First-principles data

Formula, System, Method, Remark, Ru–P separation [Å]
gaseous Ru(PH3), name: (phosphine)ruthenium, ωB97X-D3(BJ), "a species has a lower, rearranged form", 2.146